Simulation summary

Compound	Space group	Case	Method	Remark	Result	observed
Ti4CN2	I-4m2	-	DFT-PBEsol	-	electron-phonon resistivity at 300 K 38 uOhm cm	-
HfTaPt10	C2/m	-	DFT-PBEsol	-	volume per atom 15 Å^3/atom	-
Y2LuAlO6	R-3	-	DFT-r2SCAN	-	volume per atom 12 Å^3/atom	-
BeHgMnTe3	Imm2	-	DFT-HSE06	not the ground state	formation energy -0.4 eV atom⁻¹	-
SrAs3	C2/m	on the lattice of BaAs3	DFT-PBEsol	-	average DOS within approximately ±0.2 eV of the Fermi level 0.135 states/eV per atom	-
ScSbO4	P2/c	-	DFT-PBEsol	-	static dielectric constant ε_0 16	-
In2TiF6	C2/m	shear strain of +4.5% between the [001] and [010] directions	DFT (LDA)	doubtful: the cells may differ in a second way, such as a distortion that only some of them made, so their differences needn't come from the stated change	shear stress -0.165 GPa	-
TiGe2	I4/mmm	-	DFT (LDA)	-	wavenumber of the lowest-lying optical phonon at the Brillouin zone centre (negative if imaginary) 137.4 cm^-1	-
PbHfO3	C2/m	-	DFT-HSE06	-	calculated density 9.407 g/cm3; mean nearest-neighbour (NN) spacing 2.086 Å; lattice constant a 11.02 Å; unit-cell edge length b 3.993 Å; lattice constant c 7.010 Å; conventional unit-cell parameter β 96.98 °	-
Y2AgAuTe	P-6m2	at a pressure of 6 GPa	DFT-HSE06	-	average DOS within approximately ±0.2 eV of the Fermi level 0.776 states/eV per atom	-
Sr2LaFe3O9	P-3m1	-	MACE-MPA-0 (machine-learned potential)	-	volume per atom 12 Å^3/atom	-
CsRbSn2O3	R-3m	at a pressure of 4.5 GPa	DFT-r2SCAN	doubtful	static dielectric constant ε_0 8	-
In4BP5	R3m	lattice parameters set to Ga4BP5 values	DFT-r2SCAN	-	mean nearest-neighbour (NN) spacing 2.225 Å; average distance from the In site to its 4 nearest neighbors 2.346 Å	-
GaNbO4	C2/m	+1.5% (001) biaxial strain, out-of-plane dimension fixed	DFT-r2SCAN	-	static dielectric constant ε_0 17	-
GeS2	I-42d	ε_[110] = -1.2%, uniaxial	HLE16	-	computed minimum vertical band gap 3.104 eV	-
Ti2Pt2NiCuZn2	P-4m2	-	DFT-r2SCAN	doubtful: the k-mesh, or the interpolation on it, may be too coarse	lattice constant a 4.272 Å; lattice constant c 6.101 Å	-
TbRu2B2	I4/mmm	-	DFT-r2SCAN	without LO-TO splitting	highest optical phonon frequency at Γ 579 cm^-1	-
ordered ZnSe0.8Te0.2	C2/m	-	rev-vdW-DF2	-	average DOS within approximately ±0.2 eV of the Fermi level 0.203 states/eV per atom	-
CsCl-type CoSi	Pm-3m	-	MS0	-	volume per atom 11 Å^3/atom	-
Rb2NbO3F	I4mm	-	vdW-DF3-opt1	doubtful	electron effective mass 0.43 m_e	-
ScPtPdIn	Imm2	-	GAM	-	volume per atom 18 Å^3/atom	-
CsZn4BiAs2	P4/mmm	-	DFT-HSE06	-	wavenumber of the lowest-lying optical phonon at the Brillouin zone centre (negative if imaginary) -41.65 cm^-1	-
ordered Ti3In0.5Ga0.5	P-6m2	-	DFT-r2SCAN	-	volume per atom 17 Å^3/atom	-
ScInS3	P21/m	lattice parameters set to ScInSe3 values	DFT-r2SCAN	-	mean nearest-neighbour (NN) spacing 2.487 Å; mean first-shell distance ⟨R⟩ for the S site 2.612 Å	-
NaGaAs	C2/m	at a pressure of 1.5 GPa	MN15-L	-	computed band gap 0.6 eV	-
ordered GaAs0.5Sb0.5	P4/nmm	lattice parameters set to In2AsSb values	DFT (LDA)	-	computed band gap 0.0 eV	unstrained GaAs0.5Sb0.5 (alloy, F-43m): band gap 0.81 eV
Cs2CaCl4	I4/mmm	-	r2SCAN+D3(BJ)	-	mean clamped-ion dielectric constant 2.491; isotropically averaged refractive index n(λ → ∞) 1.578; signed birefringence (n_ε − n_ω) 0.002	-
Mo3RhAl4	Cmmm	-	DFT-HSE06	-	average DOS within approximately ±0.2 eV of the Fermi level 0.431 states/eV per atom	-
Cs2RbPF6	Fm-3m	on the lattice of Cs2RbAsF6	HSE12s+SOC	-	computed minimum vertical band gap 5.254 eV	-
half-Heusler LiMgAs	-	-	DFT-HSE06	-	computed band gap 2.0 eV	-
Li3CeBi2	P-3m1	ε_biax = -0.75% in the (10-10) plane	DFT-HSE06	-	computed band gap 0.2 eV	-
LiAl2NbO6	R3	-	TASK	-	directionally averaged hole effective mass (harmonic mean) 2.471 m_e	-